Relaxed structures from a DFT study of a Ga vacancy near the interface of pseudomorphic Al0.25Ga0.75N on GaN(0001)

They can include metastable forms and reference structures, such as a clean host or a free molecule. Learned potentials proposed many of the starting structures, and made any amorphous part.

A periodic cell (Al20Ga139N160, charge -1, net moment 2 μB), relaxed in HSE06:
319
Lattice="12.7344 0 0 0 11.0283 0 0 0 25.7721" pbc="T T T"
N 9.54 1.845 0.645
N 3.183 1.842 0.651
N 6.362 1.839 0.71
N 12.725 1.834 0.697
N 1.59 4.592 0.697
N 4.773 4.595 0.711
N 7.951 4.595 0.709
N 11.134 4.592 0.694
N 12.731 7.344 0.665
N 3.179 7.353 0.711
N 6.363 7.354 0.668
N 9.547 7.352 0.71
N 1.587 10.099 0.693
N 4.768 10.109 0.713
N 7.96 10.11 0.712
N 11.141 10.096 0.688
Ga 1.579 0.922 1.29
Ga 4.765 0.925 1.34
Ga 7.971 0.927 1.349
Ga 3.178 3.669 1.335
Ga 9.546 3.662 1.337
Ga 12.725 3.658 1.307
Ga 1.581 6.43 1.34
Ga 4.777 6.438 1.339
Ga 7.952 6.436 1.341
Ga 11.141 6.429 1.34
Ga 6.367 9.19 1.342
Ga 12.724 9.183 1.337
Ga 11.121 0.912 1.379
Ga 6.364 3.674 1.351
Ga 3.175 9.192 1.353
Ga 9.557 9.195 1.362
N 1.805 0.799 3.204
N 11.036 0.86 3.235
N -0.001 3.92 3.217
N 4.77 0.925 3.296
N 7.936 0.927 3.297
N 3.187 3.681 3.294
N 6.358 3.676 3.302
N 9.535 3.672 3.29
N 1.592 6.441 3.297
N 4.776 6.436 3.295
N 7.947 6.426 3.296
N 11.132 6.43 3.295
N 3.181 9.186 3.304
N 6.361 9.191 3.296
N 9.54 9.167 3.305
N 12.725 9.175 3.289
Ga 6.369 1.837 3.938
Ga 9.595 1.816 3.925
Ga 4.78 4.601 3.937
Ga 7.954 4.587 3.935
Ga 12.721 7.348 3.938
Ga 3.185 7.354 3.938
Ga 6.367 7.357 3.936
Ga 9.54 7.352 3.936
Ga 4.771 10.114 3.934
Ga 7.967 10.118 3.924
Ga 11.144 10.159 3.921
Ga 3.204 1.869 3.971
Ga 1.628 4.607 3.969
Ga 11.093 4.59 3.962
Ga 1.561 10.074 3.959
N 3.195 1.845 5.905
N 6.366 1.84 5.895
N 9.548 1.841 5.89
N 1.601 4.607 5.904
N 4.775 4.598 5.894
N 7.957 4.596 5.893
N 11.137 4.601 5.9
N 3.185 7.356 5.894
N 6.366 7.354 5.892
N 9.547 7.352 5.894
N 12.733 7.354 5.894
N 1.592 10.106 5.898
N 4.775 10.113 5.891
N 7.957 10.112 5.887
N 11.141 10.108 5.888
N 0.02 1.854 6.017
Ga 1.56 0.942 6.511
Ga 4.778 0.921 6.532
Ga 7.971 0.923 6.518
Ga 11.188 0.947 6.474
Ga 0.002 3.643 6.511
Ga 3.181 3.679 6.54
Ga 6.368 3.676 6.527
Ga 9.553 3.666 6.526
Ga 1.589 6.44 6.531
Ga 4.775 6.436 6.527
Ga 7.96 6.433 6.525
Ga 11.141 6.433 6.528
Ga 3.181 9.197 6.529
Ga 6.37 9.196 6.521
Ga 9.557 9.2 6.516
Ga 12.724 9.201 6.525
N 1.614 0.91 8.502
N 4.78 0.921 8.489
N 7.956 0.921 8.482
N 11.13 0.914 8.486
N 0.001 3.704 8.505
N 3.185 3.68 8.494
N 6.367 3.679 8.488
N 9.55 3.68 8.487
N 1.595 6.441 8.489
N 4.776 6.435 8.485
N 7.957 6.434 8.484
N 11.14 6.44 8.487
N 0 9.193 8.486
N 3.188 9.19 8.489
N 6.367 9.192 8.482
N 9.547 9.191 8.483
Ga 0 1.84 9.067
Ga 3.184 1.836 9.119
Ga 6.371 1.838 9.115
Ga 9.557 1.835 9.107
Ga 1.589 4.601 9.121
Ga 4.775 4.598 9.119
Ga 7.962 4.596 9.115
Ga 11.144 4.6 9.117
Ga 3.185 7.354 9.118
Ga 6.368 7.355 9.112
Ga 9.55 7.356 9.113
Ga 12.733 7.358 9.114
Ga 1.592 10.114 9.117
Ga 4.777 10.113 9.116
Ga 7.96 10.114 9.111
Ga 11.141 10.12 9.108
N 0.001 1.838 11.061
N 3.188 1.842 11.079
N 6.368 1.838 11.078
N 9.548 1.841 11.072
N 1.598 4.602 11.084
N 4.775 4.6 11.08
N 7.96 4.599 11.077
N 11.136 4.601 11.082
N 0 7.353 11.073
N 3.185 7.352 11.079
N 6.367 7.355 11.071
N 9.549 7.352 11.076
N 1.59 10.108 11.082
N 4.778 10.113 11.078
N 7.956 10.113 11.075
N 11.144 10.11 11.077
Ga 1.589 0.925 11.698
Ga 4.774 0.923 11.711
Ga 7.963 0.923 11.707
Ga 11.145 0.925 11.695
Ga -0.001 3.673 11.686
Ga 3.184 3.677 11.712
Ga 6.368 3.678 11.698
Ga 9.55 3.675 11.708
Ga 1.589 6.437 11.711
Ga 4.778 6.437 11.71
Ga 7.957 6.437 11.708
Ga 11.143 6.437 11.709
Ga 3.183 9.193 11.699
Ga 6.368 9.191 11.708
Ga 9.551 9.194 11.695
Ga 12.733 9.19 11.708
N -0.001 3.678 13.644
N 9.549 9.192 13.648
N 1.621 0.938 13.669
N 4.746 0.937 13.675
N 7.988 0.938 13.673
N 11.112 0.938 13.667
N 3.184 3.644 13.676
N 9.549 3.643 13.674
N 6.366 3.678 13.65
N 1.561 6.453 13.676
N 4.805 6.452 13.674
N 7.928 6.452 13.673
N 11.171 6.453 13.674
N -0.001 9.157 13.674
N 3.184 9.192 13.651
N 6.367 9.157 13.673
Ga -0.001 1.841 14.279
Al 3.182 1.839 14.269
Ga 6.367 1.841 14.285
Al 9.551 1.839 14.268
Ga 1.588 4.595 14.282
Ga 4.776 4.596 14.286
Ga 7.957 4.596 14.285
Ga 11.144 4.595 14.281
Al -0.001 7.355 14.272
Ga 3.183 7.356 14.286
Al 6.367 7.354 14.272
Ga 9.55 7.356 14.284
Ga 1.592 10.112 14.282
Ga 4.774 10.11 14.286
Ga 7.96 10.11 14.284
Ga 11.14 10.112 14.281
N 3.183 1.839 16.167
N 9.55 1.839 16.166
N -0.001 1.874 16.24
N 6.366 1.874 16.244
N 1.56 4.578 16.242
N 4.805 4.579 16.244
N 7.927 4.579 16.243
N 11.172 4.579 16.241
N -0.001 7.353 16.168
N 3.183 7.388 16.244
N 6.366 7.353 16.168
N 9.549 7.388 16.243
N 1.621 10.093 16.242
N 4.744 10.092 16.244
N 7.987 10.093 16.243
N 11.111 10.093 16.241
Ga 1.597 0.924 16.842
Ga 4.767 0.924 16.844
Ga 7.965 0.924 16.843
Ga 11.134 0.924 16.841
Ga 3.182 3.669 16.843
Al 6.366 3.677 16.84
Ga 9.55 3.669 16.842
Al 12.733 3.677 16.838
Ga 1.583 6.438 16.843
Ga 4.782 6.439 16.845
Ga 7.95 6.438 16.844
Ga 11.148 6.438 16.842
Al 3.182 9.191 16.84
Ga 6.366 9.183 16.845
Al 9.549 9.191 16.839
Ga 12.733 9.184 16.842
N 6.365 3.677 18.732
N 12.732 3.677 18.731
N 3.182 9.191 18.733
N 9.548 9.19 18.731
N 1.623 0.938 18.8
N 4.741 0.938 18.801
N 7.989 0.938 18.8
N 11.108 0.938 18.799
N 3.182 3.639 18.801
N 9.548 3.639 18.8
N 1.558 6.452 18.8
N 4.806 6.453 18.802
N 7.924 6.453 18.801
N 11.172 6.452 18.799
N 6.365 9.153 18.802
N 12.732 9.153 18.799
Al 3.182 1.838 19.404
Ga 6.365 1.846 19.406
Al 9.548 1.838 19.402
Ga 12.732 1.846 19.404
Ga 1.583 4.591 19.405
Ga 4.78 4.592 19.406
Ga 7.95 4.592 19.406
Ga 11.147 4.592 19.404
Ga 3.182 7.36 19.406
Al 6.365 7.353 19.407
Ga 9.548 7.36 19.405
Al 12.732 7.352 19.402
Ga 1.597 10.106 19.405
Ga 4.767 10.105 19.406
Ga 7.963 10.106 19.406
Ga 11.133 10.105 19.403
N 3.182 1.838 21.292
N 9.547 1.838 21.289
N 6.365 7.353 21.295
N 12.732 7.351 21.289
N 6.364 1.876 21.361
N 12.732 1.875 21.359
N 1.557 4.577 21.361
N 4.806 4.577 21.362
N 7.922 4.577 21.361
N 11.172 4.577 21.36
N 3.182 7.389 21.362
N 9.547 7.389 21.361
N 1.622 10.09 21.36
N 4.741 10.09 21.362
N 7.988 10.09 21.361
N 11.107 10.089 21.358
Ga 1.597 0.923 21.966
Ga 4.767 0.923 21.969
Ga 7.963 0.923 21.969
Ga 11.131 0.922 21.964
Ga 3.182 3.668 21.965
Al 6.365 3.676 21.971
Ga 9.546 3.667 21.965
Al 12.731 3.676 21.967
Ga 1.581 6.438 21.968
Ga 4.781 6.438 21.972
Ga 7.949 6.438 21.972
Ga 11.147 6.438 21.968
Al 3.182 9.19 21.969
Ga 6.365 9.182 21.973
Al 9.547 9.19 21.969
Ga 12.731 9.18 21.965
N 1.623 0.937 23.919
N 4.74 0.937 23.921
N 7.988 0.937 23.919
N 11.102 0.936 23.913
N 3.183 3.637 23.917
N 9.544 3.637 23.914
N 6.364 3.675 23.862
N 12.73 3.676 23.857
N 1.555 6.453 23.921
N 4.807 6.453 23.926
N 7.921 6.453 23.924
N 11.172 6.454 23.919
N 12.731 9.145 23.914
N 3.184 9.188 23.859
N 6.364 9.151 23.926
N 9.544 9.188 23.857
Al 3.183 1.839 24.53
Ga 6.366 1.841 24.534
Al 9.546 1.838 24.536
Ga 12.725 1.839 24.521
Ga 1.586 4.593 24.523
Ga 4.778 4.592 24.532
Ga 7.952 4.591 24.533
Ga 11.138 4.593 24.522
Ga 3.18 7.357 24.533
Al 6.365 7.353 24.543
Ga 9.547 7.359 24.535
Al 12.73 7.35 24.54
Ga 1.591 10.099 24.52
Ga 4.768 10.107 24.534
Ga 7.963 10.108 24.537
Ga 11.134 10.104 24.528

A periodic cell (Al20Ga139N160, charge -2, net moment 1 μB), relaxed in HSE06:
319
Lattice="12.7344 0 0 0 11.0283 0 0 0 25.7721" pbc="T T T"
N 9.541 1.847 0.645
N 3.183 1.846 0.651
N 6.363 1.842 0.712
N 12.723 1.844 0.695
N 1.598 4.596 0.691
N 4.777 4.598 0.712
N 7.952 4.597 0.71
N 11.133 4.593 0.691
N 12.732 7.345 0.666
N 3.18 7.359 0.712
N 6.365 7.358 0.669
N 9.548 7.354 0.711
N 1.587 10.104 0.696
N 4.768 10.114 0.715
N 7.961 10.113 0.714
N 11.142 10.096 0.689
Ga 1.568 0.936 1.297
Ga 4.761 0.932 1.346
Ga 3.173 3.676 1.342
Ga 9.556 3.666 1.345
Ga 4.776 6.441 1.343
Ga 7.955 6.437 1.346
Ga 6.367 9.193 1.347
Ga 12.723 9.182 1.343
Ga 7.976 0.932 1.357
Ga 11.133 0.921 1.392
Ga 6.366 3.679 1.358
Ga 12.73 3.674 1.408
Ga 1.58 6.424 1.356
Ga 11.145 6.42 1.357
Ga 3.172 9.196 1.359
Ga 9.559 9.196 1.37
N 1.809 0.795 3.204
N 11.006 0.827 3.236
N 4.767 0.934 3.3
N 7.928 0.932 3.303
N 3.19 3.692 3.294
N 6.36 3.684 3.307
N 9.543 3.675 3.293
N 0.015 3.823 3.252
N 4.779 6.444 3.297
N 7.942 6.426 3.299
N 11.118 6.444 3.302
N 1.611 6.466 3.302
N 3.185 9.198 3.308
N 6.358 9.196 3.3
N 9.524 9.159 3.31
N 12.722 9.175 3.294
Ga 6.366 1.845 3.937
Ga 9.605 1.822 3.922
Ga 1.554 4.585 3.926
Ga 4.771 4.607 3.935
Ga 7.97 4.586 3.933
Ga 11.182 4.553 3.92
Ga 9.542 7.344 3.937
Ga 12.722 7.336 3.928
Ga 3.184 7.36 3.938
Ga 6.369 7.359 3.936
Ga 4.769 10.124 3.934
Ga 7.966 10.124 3.925
Ga 11.133 10.145 3.922
Ga 3.192 1.885 3.965
Ga 1.556 10.075 3.96
N 3.191 1.844 5.905
N 6.364 1.841 5.899
N 9.545 1.839 5.894
N 1.601 4.608 5.897
N 4.776 4.599 5.897
N 7.957 4.594 5.896
N 11.139 4.599 5.894
N 9.543 7.349 5.901
N 3.189 7.358 5.899
N 6.366 7.355 5.897
N 12.733 7.352 5.895
N 1.592 10.101 5.902
N 4.774 10.115 5.896
N 7.955 10.112 5.892
N 11.136 10.098 5.894
N 0.014 1.831 6.09
Ga 1.564 0.934 6.515
Ga 4.774 0.925 6.528
Ga 7.969 0.926 6.514
Ga 11.178 0.935 6.479
Ga 0.002 3.638 6.48
Ga 3.171 3.683 6.526
Ga 6.368 3.678 6.522
Ga 9.564 3.669 6.512
Ga 1.588 6.431 6.517
Ga 4.774 6.435 6.524
Ga 7.96 6.43 6.522
Ga 11.142 6.422 6.514
Ga 3.18 9.194 6.527
Ga 6.369 9.196 6.519
Ga 9.554 9.193 6.516
Ga 12.722 9.194 6.521
N 1.622 0.902 8.514
N 4.78 0.92 8.49
N 7.953 0.92 8.485
N 11.118 0.904 8.5
N 0.001 3.705 8.504
N 3.185 3.678 8.492
N 6.366 3.678 8.49
N 9.549 3.678 8.486
N 1.595 6.441 8.487
N 4.777 6.433 8.488
N 7.955 6.432 8.487
N 11.138 6.439 8.485
N 0 9.19 8.49
N 3.188 9.188 8.492
N 6.366 9.191 8.485
N 9.544 9.187 8.488
Ga 12.733 1.838 9.037
Ga 3.184 1.837 9.116
Ga 6.37 1.837 9.111
Ga 9.554 1.835 9.104
Ga 1.586 4.599 9.11
Ga 4.773 4.595 9.113
Ga 7.964 4.593 9.109
Ga 11.146 4.597 9.107
Ga 3.183 7.351 9.112
Ga 6.367 7.353 9.109
Ga 9.55 7.352 9.108
Ga 12.732 7.353 9.105
Ga 1.592 10.109 9.117
Ga 4.776 10.112 9.113
Ga 7.959 10.113 9.108
Ga 11.139 10.114 9.108
N 0 1.836 11.053
N 3.189 1.842 11.082
N 6.367 1.837 11.079
N 9.546 1.841 11.075
N 1.599 4.601 11.083
N 4.775 4.599 11.079
N 7.959 4.598 11.077
N 11.135 4.6 11.08
N 9.548 7.35 11.077
N -0.001 7.351 11.072
N 3.185 7.35 11.079
N 6.367 7.354 11.072
N 1.59 10.104 11.086
N 4.778 10.112 11.079
N 7.955 10.112 11.076
N 11.143 10.105 11.081
Ga 1.586 0.924 11.689
Ga 4.774 0.922 11.708
Ga 7.962 0.922 11.705
Ga 11.146 0.924 11.686
Ga -0.001 3.67 11.675
Ga 3.183 3.676 11.707
Ga 6.367 3.677 11.694
Ga 9.55 3.675 11.703
Ga 1.589 6.435 11.705
Ga 4.777 6.436 11.706
Ga 7.957 6.435 11.704
Ga 11.143 6.434 11.703
Ga 3.183 9.191 11.696
Ga 6.367 9.19 11.705
Ga 9.55 9.191 11.692
Ga 12.732 9.186 11.705
N -0.001 3.676 13.64
N 6.366 3.677 13.649
N 9.548 9.191 13.648
N 1.621 0.938 13.666
N 4.746 0.936 13.675
N 7.987 0.936 13.673
N 11.112 0.937 13.664
N 3.184 3.643 13.675
N 9.548 3.643 13.673
N 1.561 6.453 13.674
N 4.805 6.452 13.673
N 7.927 6.451 13.672
N 11.171 6.452 13.672
N -0.001 9.155 13.674
N 3.184 9.191 13.651
N 6.366 9.156 13.673
Ga -0.001 1.841 14.273
Al 3.181 1.838 14.265
Ga 6.367 1.84 14.283
Al 9.552 1.838 14.263
Ga 1.587 4.594 14.277
Ga 4.776 4.595 14.283
Ga 7.957 4.595 14.282
Ga 11.145 4.594 14.276
Al -0.001 7.353 14.268
Ga 3.183 7.354 14.283
Al 6.367 7.353 14.269
Ga 9.55 7.355 14.281
Ga 1.592 10.112 14.277
Ga 4.774 10.109 14.283
Ga 7.96 10.109 14.282
Ga 11.14 10.112 14.276
N 3.183 1.839 16.164
N 9.55 1.838 16.163
N -0.001 1.874 16.236
N 6.366 1.874 16.242
N 1.56 4.578 16.238
N 4.805 4.579 16.242
N 7.927 4.579 16.241
N 11.172 4.578 16.237
N -0.001 7.353 16.166
N 3.183 7.388 16.242
N 6.366 7.353 16.166
N 9.549 7.388 16.24
N 1.622 10.093 16.239
N 4.744 10.092 16.242
N 7.988 10.092 16.241
N 11.111 10.092 16.238
Ga 1.597 0.924 16.839
Ga 4.767 0.924 16.843
Ga 7.966 0.924 16.842
Ga 11.135 0.924 16.839
Ga 3.182 3.668 16.841
Al 6.366 3.677 16.839
Ga 9.55 3.668 16.84
Al 12.733 3.676 16.835
Ga 1.583 6.437 16.841
Ga 4.782 6.438 16.844
Ga 7.951 6.438 16.843
Ga 11.148 6.437 16.84
Al 3.182 9.191 16.838
Ga 6.366 9.183 16.844
Al 9.55 9.191 16.837
Ga 12.733 9.184 16.84
N 6.365 3.677 18.73
N 12.733 3.677 18.726
N 3.182 9.191 18.73
N 9.549 9.191 18.728
N 1.623 0.939 18.796
N 4.742 0.938 18.799
N 7.989 0.938 18.797
N 11.108 0.939 18.795
N 3.183 3.639 18.797
N 9.549 3.639 18.796
N 1.558 6.453 18.797
N 4.807 6.453 18.8
N 7.924 6.453 18.799
N 11.173 6.453 18.796
N 6.365 9.153 18.8
N 12.733 9.154 18.796
Al 3.182 1.839 19.404
Ga 6.366 1.847 19.407
Al 9.549 1.839 19.402
Ga 12.733 1.847 19.403
Ga 1.583 4.592 19.404
Ga 4.781 4.592 19.407
Ga 7.95 4.592 19.407
Ga 11.148 4.592 19.404
Ga 3.182 7.361 19.407
Al 6.366 7.353 19.408
Ga 9.549 7.361 19.407
Al 12.733 7.353 19.402
Ga 1.597 10.106 19.406
Ga 4.767 10.106 19.408
Ga 7.964 10.106 19.407
Ga 11.134 10.106 19.404
N 3.182 1.839 21.289
N 9.548 1.839 21.286
N 6.365 7.354 21.294
N 12.732 7.352 21.285
N 6.365 1.877 21.359
N 12.732 1.876 21.354
N 1.558 4.578 21.355
N 4.807 4.579 21.36
N 7.923 4.578 21.358
N 11.173 4.578 21.354
N 3.183 7.391 21.36
N 9.548 7.39 21.358
N 1.623 10.091 21.358
N 4.742 10.091 21.361
N 7.989 10.091 21.359
N 11.107 10.09 21.355
Ga 1.596 0.925 21.971
Ga 4.766 0.925 21.973
Ga 7.965 0.924 21.973
Ga 11.132 0.924 21.97
Ga 3.182 3.669 21.97
Al 6.366 3.678 21.974
Ga 9.549 3.668 21.97
Al 12.732 3.677 21.968
Ga 1.581 6.439 21.972
Ga 4.781 6.439 21.976
Ga 7.95 6.439 21.976
Ga 11.149 6.439 21.972
Al 3.182 9.191 21.973
Ga 6.366 9.183 21.977
Al 9.548 9.191 21.973
Ga 12.731 9.18 21.97
N 12.731 3.679 23.849
N 1.623 0.94 23.917
N 4.74 0.94 23.921
N 7.989 0.939 23.918
N 11.103 0.939 23.911
N 3.184 3.639 23.914
N 9.546 3.638 23.911
N 6.365 3.677 23.861
N 1.555 6.456 23.917
N 4.808 6.455 23.925
N 7.922 6.454 23.924
N 11.174 6.456 23.917
N 12.732 9.147 23.913
N 3.184 9.191 23.859
N 6.365 9.153 23.927
N 9.545 9.19 23.856
Al 3.182 1.842 24.536
Ga 6.367 1.844 24.542
Al 9.549 1.84 24.543
Ga 12.724 1.849 24.538
Ga 1.583 4.592 24.537
Ga 4.777 4.593 24.539
Ga 7.955 4.592 24.54
Ga 11.145 4.592 24.538
Ga 3.178 7.358 24.541
Al 6.366 7.354 24.548
Ga 9.552 7.36 24.543
Al 12.731 7.35 24.548
Ga 1.59 10.104 24.529
Ga 4.767 10.109 24.541
Ga 7.966 10.11 24.544
Ga 11.136 10.107 24.536

A periodic cell (Al20Ga139N160, charge -3), relaxed in HSE06:
319
Lattice="12.7344 0 0 0 11.0283 0 0 0 25.7721" pbc="T T T"
N 3.189 1.848 0.647
N 9.543 1.848 0.646
N 6.366 1.84 0.714
N 12.733 1.839 0.696
N 1.599 4.592 0.693
N 4.779 4.598 0.713
N 7.952 4.598 0.713
N 11.133 4.593 0.693
N -0.001 7.341 0.668
N 3.182 7.356 0.714
N 6.366 7.358 0.671
N 9.55 7.356 0.714
N 1.587 10.097 0.691
N 4.769 10.113 0.717
N 7.963 10.113 0.717
N 11.145 10.096 0.691
Ga 3.172 3.664 1.35
Ga 9.559 3.665 1.349
Ga 1.581 0.927 1.402
Ga 4.752 0.934 1.364
Ga 7.979 0.934 1.364
Ga 11.15 0.926 1.401
Ga 6.366 3.675 1.363
Ga 12.733 3.658 1.418
Ga 1.582 6.418 1.364
Ga 4.775 6.439 1.351
Ga 7.957 6.439 1.351
Ga 11.149 6.419 1.363
Ga -0.001 9.184 1.351
Ga 3.167 9.2 1.377
Ga 6.366 9.196 1.354
Ga 9.565 9.2 1.377
N 1.747 0.827 3.238
N 10.981 0.825 3.236
N 4.798 0.935 3.307
N 7.931 0.936 3.307
N 3.191 3.681 3.297
N 6.365 3.683 3.31
N 9.54 3.681 3.297
N 12.732 3.852 3.253
N 4.787 6.428 3.302
N 7.944 6.428 3.302
N 1.615 6.457 3.307
N 11.116 6.457 3.307
N 3.203 9.164 3.315
N 6.366 9.193 3.305
N 9.528 9.163 3.315
N 12.733 9.175 3.297
Ga 3.132 1.825 3.923
Ga 6.365 1.841 3.938
Ga 9.598 1.825 3.922
Ga 1.556 4.568 3.921
Ga 4.765 4.589 3.933
Ga 7.966 4.589 3.933
Ga 11.175 4.568 3.92
Ga 12.733 7.345 3.924
Ga 3.189 7.352 3.936
Ga 6.366 7.357 3.935
Ga 9.542 7.352 3.936
Ga 4.762 10.128 3.923
Ga 7.97 10.128 3.923
Ga 1.579 10.151 3.917
Ga 11.152 10.151 3.916
N 3.193 1.842 5.9
N 6.366 1.843 5.906
N 9.54 1.842 5.899
N 1.599 4.606 5.899
N 4.776 4.596 5.901
N 7.956 4.597 5.9
N 11.132 4.607 5.899
N -0.001 7.352 5.898
N 3.191 7.352 5.904
N 6.366 7.355 5.9
N 9.541 7.352 5.904
N 1.596 10.099 5.896
N 4.777 10.113 5.896
N 7.956 10.114 5.896
N 11.137 10.099 5.896
N -0.001 1.84 6.169
Ga 1.566 0.932 6.481
Ga 4.767 0.927 6.514
Ga 7.966 0.927 6.513
Ga 11.166 0.933 6.481
Ga 3.17 3.671 6.512
Ga 6.366 3.677 6.52
Ga 9.562 3.671 6.511
Ga 12.733 3.651 6.48
Ga 1.589 6.429 6.511
Ga 4.773 6.432 6.52
Ga 7.959 6.432 6.52
Ga 11.142 6.429 6.511
Ga 3.176 9.196 6.512
Ga 6.366 9.198 6.513
Ga 9.555 9.197 6.511
Ga 12.733 9.2 6.506
N 1.625 0.9 8.51
N 4.781 0.92 8.489
N 7.951 0.92 8.489
N 11.106 0.9 8.51
N 3.185 3.679 8.491
N 6.366 3.678 8.493
N 9.547 3.679 8.491
N 12.733 3.718 8.513
N 1.596 6.442 8.488
N 4.777 6.432 8.49
N 7.954 6.432 8.49
N 11.136 6.442 8.488
N -0.001 9.191 8.488
N 3.19 9.187 8.49
N 6.366 9.191 8.486
N 9.542 9.186 8.49
Ga 12.733 1.838 8.997
Ga 3.182 1.835 9.105
Ga 6.366 1.837 9.106
Ga 9.55 1.835 9.104
Ga 1.589 4.601 9.106
Ga 4.77 4.594 9.107
Ga 7.962 4.594 9.107
Ga 11.144 4.601 9.106
Ga -0.001 7.356 9.098
Ga 3.183 7.353 9.105
Ga 6.366 7.354 9.105
Ga 9.549 7.353 9.104
Ga 1.593 10.111 9.105
Ga 4.774 10.113 9.104
Ga 7.958 10.113 9.103
Ga 11.139 10.111 9.105
N -0.001 1.836 11.043
N 3.189 1.843 11.079
N 6.366 1.837 11.08
N 9.543 1.843 11.079
N 1.6 4.602 11.084
N 4.774 4.599 11.079
N 7.958 4.599 11.079
N 11.132 4.602 11.084
N -0.001 7.351 11.072
N 3.185 7.351 11.079
N 6.366 7.355 11.073
N 9.547 7.351 11.079
N 1.589 10.104 11.083
N 4.778 10.112 11.078
N 7.954 10.112 11.078
N 11.143 10.104 11.083
Ga 1.583 0.926 11.676
Ga 4.771 0.922 11.702
Ga 7.96 0.922 11.702
Ga 11.149 0.926 11.676
Ga -0.001 3.667 11.664
Ga 3.183 3.676 11.701
Ga 6.366 3.677 11.69
Ga 9.549 3.675 11.701
Ga 1.589 6.435 11.7
Ga 4.776 6.436 11.701
Ga 7.956 6.436 11.701
Ga 11.143 6.435 11.7
Ga -0.001 9.187 11.699
Ga 3.182 9.192 11.689
Ga 6.366 9.191 11.701
Ga 9.55 9.192 11.689
N 6.366 3.677 13.648
N 12.733 3.676 13.635
N 3.184 9.191 13.648
N 9.547 9.191 13.648
N 1.621 0.938 13.661
N 4.745 0.936 13.673
N 7.986 0.936 13.673
N 11.111 0.938 13.661
N 3.184 3.643 13.673
N 9.547 3.643 13.673
N 1.561 6.453 13.672
N 4.805 6.452 13.672
N 7.927 6.452 13.672
N 11.171 6.453 13.672
N 6.366 9.156 13.672
N 12.733 9.155 13.672
Ga -0.001 1.841 14.267
Al 3.18 1.838 14.259
Ga 6.366 1.84 14.279
Al 9.552 1.838 14.259
Ga 1.587 4.594 14.271
Ga 4.775 4.595 14.28
Ga 7.957 4.595 14.28
Ga 11.145 4.594 14.271
Al -0.001 7.354 14.265
Ga 3.182 7.355 14.279
Al 6.366 7.353 14.267
Ga 9.55 7.355 14.279
Ga 1.592 10.113 14.271
Ga 4.773 10.109 14.279
Ga 7.959 10.109 14.279
Ga 11.14 10.113 14.271
N 3.183 1.838 16.16
N 9.55 1.838 16.16
N -0.001 1.874 16.232
N 6.366 1.874 16.24
N 1.56 4.578 16.235
N 4.805 4.579 16.24
N 7.927 4.579 16.24
N 11.172 4.578 16.235
N -0.001 7.353 16.163
N 3.183 7.388 16.239
N 6.366 7.353 16.164
N 9.549 7.388 16.239
N 1.622 10.093 16.235
N 4.744 10.092 16.24
N 7.987 10.092 16.24
N 11.11 10.093 16.235
Ga 1.597 0.924 16.836
Ga 4.766 0.924 16.84
Ga 7.966 0.924 16.84
Ga 11.135 0.924 16.836
Ga 3.181 3.668 16.838
Al 6.366 3.677 16.838
Ga 9.55 3.668 16.838
Al 12.733 3.676 16.832
Ga 1.583 6.437 16.839
Ga 4.781 6.438 16.843
Ga 7.951 6.438 16.843
Ga 11.148 6.437 16.839
Al 3.182 9.191 16.836
Ga 6.366 9.183 16.843
Al 9.55 9.191 16.836
Ga 12.733 9.184 16.837
N 6.366 3.677 18.727
N 12.733 3.677 18.722
N 3.183 9.191 18.726
N 9.549 9.191 18.726
N 1.623 0.938 18.791
N 4.742 0.938 18.795
N 7.99 0.938 18.795
N 11.108 0.938 18.791
N 3.183 3.639 18.793
N 9.549 3.639 18.793
N 1.559 6.452 18.793
N 4.807 6.453 18.797
N 7.925 6.453 18.797
N 11.173 6.453 18.793
N 6.366 9.153 18.797
N 12.733 9.153 18.792
Ga -0.001 1.847 19.403
Al 3.182 1.838 19.403
Ga 6.366 1.847 19.408
Al 9.55 1.838 19.403
Ga 1.583 4.591 19.405
Ga 4.781 4.592 19.408
Ga 7.951 4.592 19.408
Ga 11.149 4.592 19.405
Al -0.001 7.353 19.402
Ga 3.182 7.361 19.408
Al 6.366 7.353 19.409
Ga 9.55 7.361 19.408
Ga 1.597 10.106 19.406
Ga 4.767 10.106 19.409
Ga 7.965 10.106 19.409
Ga 11.134 10.106 19.406
N 3.183 1.838 21.284
N 9.549 1.838 21.284
N -0.001 1.876 21.349
N -0.001 7.351 21.283
N 6.366 7.354 21.292
N 6.366 1.877 21.357
N 1.558 4.577 21.352
N 4.808 4.578 21.357
N 7.924 4.578 21.357
N 11.174 4.577 21.352
N 3.183 7.39 21.357
N 9.549 7.39 21.357
N 1.624 10.09 21.353
N 4.742 10.091 21.358
N 7.989 10.091 21.358
N 11.108 10.09 21.353
Ga 1.597 0.924 21.975
Ga 4.766 0.924 21.978
Ga 7.966 0.924 21.978
Ga 11.134 0.924 21.975
Ga 3.182 3.667 21.974
Al 6.366 3.677 21.978
Ga 9.55 3.667 21.974
Al 12.733 3.675 21.973
Ga 1.581 6.438 21.977
Ga 4.782 6.439 21.981
Ga 7.95 6.439 21.981
Ga 11.151 6.438 21.977
Ga -0.001 9.179 21.974
Al 3.182 9.191 21.977
Ga 6.366 9.183 21.983
Al 9.55 9.191 21.977
N 12.733 3.676 23.848
N 1.626 0.938 23.91
N 4.741 0.938 23.918
N 7.99 0.938 23.918
N 11.106 0.938 23.91
N 3.185 3.638 23.911
N 9.547 3.638 23.91
N 6.366 3.676 23.86
N 1.556 6.454 23.917
N 4.809 6.454 23.925
N 7.923 6.454 23.925
N 11.176 6.455 23.917
N -0.001 9.146 23.91
N 3.185 9.19 23.856
N 6.366 9.153 23.927
N 9.546 9.19 23.856
Al 3.179 1.839 24.549
Al 9.553 1.839 24.549
Ga 1.583 4.589 24.545
Ga 4.776 4.59 24.547
Ga 7.956 4.59 24.546
Ga 11.148 4.589 24.545
Ga 1.592 10.108 24.544
Ga 11.14 10.107 24.544
Ga -0.001 1.844 24.556
Ga 6.366 1.842 24.55
Al -0.001 7.351 24.555
Ga 3.178 7.36 24.55
Al 6.366 7.354 24.555
Ga 9.554 7.36 24.55
Ga 4.765 10.109 24.551
Ga 7.967 10.109 24.551
